Computed values

Calculations on interstitial Si in Ni2Si in Pnma with PBEsol (remark: the same calculation in r2SCAN missed its lab check on diffusion in compounds; its lowest form is Si on Ni's site plus Ni interstitial) yield an Esp − E_unrec (∥ a), saddle point minus unreconstructed defect of 0.36 eV.